First-principles data

r2SCAN+D4+SOC predicts that rhombohedral AsCuK₂PRb₃ (R3̄m) (ordered, space group R3̄m, 100% unlike pairs) (remark: doubtful: it includes the strain energy of another functional's geometry) has a configurational energy (R3m ordering taken as zero) of 0.022 meV/atom.
HSE06 predicts that orthorhombic Al₃As₂GaP₂ (Amm2) has a computed minimum direct band gap of 2.127 eV.
MACE-MPA-0 (machine-learned potential) gives trigonal O₂Pr₂Te (P3̄m1) a ΔH_f of -2.90 eV per atom.
HSE06 predicts that tetragonal PbS₃Te₂Zn₄ (I4/mmm) has a computed band-gap energy of 0.00 eV.
RPA@r2SCAN predicts that cubic IrRh₃ (Pm3̄m) has a ΔH_f of 0.01 eV per atom.
OFR2 gives tetragonal AgAl₅Ti₄ (P4/mmm) (remark: doubtful: it includes the strain energy of another functional's geometry) a ΔH_f of -0.37 eV per atom.
MS-PBEl gives tetragonal HfO₁₀Ta₂W (P4) (at p = 10 GPa) a median energy of optical transitions of 7.678 eV.
r²SCAN predicts that L10 AuCu (P4/mmm) (+1.6% uniaxial strain along [110], other dimensions held) has a DOS within ~0.2 eV of E_F of 0.292 states/eV per atom, a strain energy of 2.260 meV/atom and an axial stress under uniaxial loading (tensile positive) of 2.995 GPa.
PBEsol gives tetragonal Ag₂CoCu₂ (I4/mmm) (+1% equibiaxial strain in (001)) an a-axis length of 2.752 Å, a cell parameter along the c axis of 17.61 Å, a mass density of 10.00 g/cc, an average nearest-neighbour interatomic distance of 2.542 Å, a d_min(Cu–first shell) of 2.446 Å and a longest Cu bond length in the first coordination shell of 2.964 Å.
SCAN gives MgIrSn2 (Cmcm) (remark: doubtful: it includes the strain energy of another functional's geometry) a ΔH_f of -0.40 eV per atom.
mBJ predicts that orthorhombic CdF₆Zr (Cmme) has a directional harmonic mean hole mass ⟨1/m_h*⟩⁻¹ of 3.106 m_e and a median energy of optical transitions of 11.69 eV.
r2SCAN+D3(BJ) gives orthorhombic CuO₃Si (Pmma) (biaxially strained by -2.4% in the (001) plane, cell otherwise fixed) (remark: not the ground state) a max. atomic spin moment m_s of 0.693 μ_B, a strain energy of 10.88 meV/atom and a half-trace of the in-plane stress tensor (compression negative) of -6.288 GPa.
r²SCAN gives hexagonal HfZr (P6̄m2) a DOS within ~0.2 eV of E_F of 0.773 states/eV per atom and a ⟨v_F⟩ of 3.702 10⁵ m/s.
HSE06 predicts that tetragonal Cd₂OSe (P4/nmm) has a cell volume per atom of 19.0 Å3/atom.
r2SCAN0 gives orthorhombic AlIn₇Sb₈ (Amm2) (-3% [010] uniaxial strain, lateral dimensions fixed) a computed band-gap energy of 1.57 eV.
SevenNet-l3i5+D3(BJ) (machine-learned potential) predicts that BaAl2TiO6 (R-3) has a ΔH_f of -3.05 eV per atom.
LDA gives orthorhombic Ir₂Te₂Y₇ (Imm2) a DOS within ~0.4 eV of E_F of 0.839 states/eV per atom.
PET-OMat-S (machine-learned potential) predicts that tetragonal Co₃Ir₂ (I4/mmm) has an elastic modulus C44 of 177.6 GPa, a ν_VRH of 0.247, a longitudinal acoustic velocity (polycrystalline average) of 5.196 km/s, a transverse elastic wave velocity in the polycrystal of 3.010 km/s and an elastic Debye temperature θ_D of 429.1 K.
HSEsol gives orthorhombic Cu₇Pt₂ (Immm) a cell volume per atom of 12.4 Å3/atom.
PET-OMat-S+D3(BJ) (machine-learned potential) predicts that monoclinic CoCs₂FSSe (Cm) (uniaxial strain ε = +1% along [112̄0]) has a cell volume per atom of 23.1 Å3/atom.
PBEsol gives tetragonal Ga₄PbSr₂Zn₃ (P4̄m2) a DOS within ~0.2 eV of E_F of 0.334 states/eV per atom.
PBEsol gives MnPtPdNi (P2/m) a cell volume per atom of 13.5 Å3/atom.
HSE06+D3(BJ) gives orthorhombic Se₅Y (Cmcm) a DOS within ~0.4 eV of E_F of 0.340 states/eV per atom.
HSE06+D3 gives triclinic C₉H₅N (P1̄) a computed band-gap energy of 3.95 eV.